Calculated properties

| crystal | symmetry | theory | width of hyperbolic range [eV] | mean interband ε2 from 800 to 2500 nm |
|---|---|---|---|---|
| Ca2IrGe3 | Fmmm | r2SCAN | 0.00 | 26 |
| WNi2Zn | P4/mmm | r2SCAN | 0.00 | 34 |
| Ni3GeP | Cm, #8 | r2SCAN | 0.00 | 43 |
| strontium copper gallium germanide Sr2Cu4Ga3Ge | P-4m2, #115 | r2SCAN | 0.00 | 43 |
| BaAu2In2 | C2/m | r2SCAN | 0.00 | 34 |
| Ca2Ir2ZnAl | Ibam | r2SCAN | 0.00 | 36 |
| La4IrIn2 intermetallic | C2/m, #12 | r2SCAN | 0.00 | 36 |
| Au3Zn8 | C2/m | r2SCAN | 0.00 | 56 |
| Sc3NiRh2 intermetallic | P4/mmm, #123 | r2SCAN | 0.00 | 34 |
| HfAu4Zn3 intermetallic | P4/mmm, #123 | r2SCAN | 0.00 | 37 |
| Ti3AsN | Cmcm, #63 | r2SCAN | 0.00 | 42 |
| Sc4GeC2Sb | P-6m2, #187 | r2SCAN | 0.29 | 16 |
| Mg2Ag4Zn | Cmmm | r2SCAN | 0.00 | 41 |
| BaSrZn3 intermetallic | Cmcm, #63 | r2SCAN+rVV10 | 0.00 | 35 |
| Mg14GaAl intermetallic | Amm2, #38 | r2SCAN | 0.00 | 87 |
| SrPd3In3 intermetallic | P63/m, #176 | r2SCAN | 0.00 | 49 |